Calculated properties

transition-state theory on optB88-vdW//r2SCAN+rVV10 run on clean TiN(100), reaction PhPO3H2 → C6H6O3P* + H* (by O-H scission, with the H going to the surface's N; PhPO3H2 = phenylphosphonic acid), 1.16 nm² slab cell, gas phase at 10 Pa (remark: r2SCAN+rVV10 missed its lab check on sticking probabilities; an upper limit; no saddle was found) finished: log10 of the reaction probability per collision (250 °C) = 0.0
rev-vdW-DF2 with HSE06 band edges run on 4H-silicon carbide, Ni substituting for Si, Wyckoff site 2b, CN = 4 (C), d_avg = 1.89 Å, elemental reservoirs (remark: not checked against measurements) finished: formation energy with Fermi level in mid gap = 4.21 eV, most stable charge with Fermi level in mid gap = -1 e
PBEsol run on interstitial O at the coincidence interface of tetragonal MoSi2(110) with bcc Ta(110), Γ = 1/1.06 atoms/nm², 3:7 interface supercell, twisted by 24.7°, Ta lattice strained 1.4% and -3.1% (remark: the same calculation in r2SCAN missed its lab check; an idealized interface, with no sites tried inside the Ta; the conductor would break within itself first) finished: Rice-Wang change in the work of separation per solute atom (negative if embrittling) (solute on the Ta fracture surface) = -1.15 eV
LAK on r2SCAN geometries run on amorphous InGaZnO4 of low density (5.53 g/cm³), In atom (with a share of the trapped electrons; neighbours O at 2.21, 2.25, 2.30, 2.39 and 2.42 Å; nearest metal In at 2.87 Å; 2.76 Å from the defect) at interstitial H (charge -1; as a hydroxyl; nearest metals Ga at 2.3 Å, Zn at 2.6 Å, In at 2.8 Å, In at 2.8 Å and Zn at 2.9 Å) (remark: such values missed their lab check, which had only other elements; a learned potential made the glass; it may ionize in a larger cell; metals trap two of the electrons, and in HSE06 such forms are almost never as stable as charge +1; includes a lasting rearrangement of the glass) finished: quadrupole coupling C_Q of ¹¹⁵In = -216 MHz, field-gradient asymmetry η = 0.37
optB88-vdW//rev-vdW-DF2 run on the reaction CH3CC* → CH2CC* + H* on Ni/Si-terminated NiSi(111) (remark: not checked against measurements) finished: reaction energy (each species adsorbed separately) = -0.30 eV
HSE06 on r2SCAN geometries run on amorphous In-Ga-Zn oxide (In:Ga:Zn = 1:1:4), O atom (bonded to 1 Ga and 3 Zn at 1.85 to 2.01 Å), defect-free, quenched sample 2 (remark: such values missed their lab check; a learned potential made the glass) finished: quadrupole coupling C_Q of ¹⁷O = 2.16 MHz
LAK with a full core hole on r2SCAN geometries run on amorphous In-Ga-Zn oxide (In:Ga:Zn = 4:2:3), O atom (neighbours In at 2.08 Å (which has 4 O), In at 2.09 Å (5 O), In at 2.21 Å (6 O); 2.28 Å from the defect) at an O vacancy (charge +2; the missing O was bonded to 4 In; nearest metals In at 2.3 Å, In at 2.3 Å, In at 2.6 Å, In at 2.6 Å and In at 3.3 Å), 1 eV broadening, energy scale calibrated to ZnO's measured peak (remark: not checked against measurements; a learned potential made the glass) finished: peak cross-section of the O K-edge absorption (1st of 3 peaks) = 1.12 Mb, peak cross-section of the O K-edge absorption (2nd of 3 peaks) = 0.50 Mb, peak cross-section of the O K-edge absorption (3rd of 3 peaks) = 0.53 Mb
transition-state theory on rev-vdW-DF2//r2SCAN+rVV10 run on bare Ru(0001), reaction Hf(NMe2)4 → Hf(NMe2)3* + NMe2* (Hf(NMe2)4 = tetrakis(dimethylamido)hafnium) at a full inhibitor layer of diethyl sulfide (bound by Et2S → C2H5S* + C2H5*; 2.5 per nm²), less one molecule per cell,, 1.57 nm² cell, gas at 10 Pa (remark: not checked against measurements; the inhibitors move aside, over an unknown barrier; the top may be a constrained point on the way into the layer; with estimated vibrations) finished: log10 of the rate constant of the reaction from the adsorbed state in s⁻¹ (250 °C) = 3.5